Calculated properties

FrK3Br4 (Cmmm) by HISS+SOC -> lowest optical phonon frequency at Γ (imaginary shown as negative) 32.59 cm⁻¹
orthorhombic Mo2B3 (#44) by PBEsol+DMFT -> largest paramagnetic-state d-shell local moment at long times 0.040 μB, largest instantaneous d-shell magnetic moment 1.717 μB, quasi-particle mass in units of the bare band mass 1.072
monoclinic lithium orthotantalate (#12) by GGA-PBEsol -> formation energy -2.53 eV/atom
tetragonal Ag2Cu2Sn (#107) by r²SCAN -> volume per atom 16.5 Å³ per atom
monoclinic Cs5HF4 (#12) by r²SCAN (remark: doubtful) -> electron band mass 0.67 m₀
orthorhombic Ba2ScO3 (#71), uniaxial [001] strain of +0.75% by MACE-MPA-0 (machine-learned potential) -> lowest optical phonon frequency at Γ (imaginary shown as negative) 69.97 cm⁻¹
SrSi (R-3m), on the lattice of SrAl by HSE06 -> D(E) averaged from about 0.2 eV below to about 0.2 eV above EF 0.681 states/eV per atom, Fermi-surface average of vF 5.126 10⁵ m/s
rhombohedral ordered Zr0.25Ti0.75S2 (#166) by SCAN (remark: doubtful: it includes the strain energy of another functional's geometry) -> formation energy -1.60 eV/atom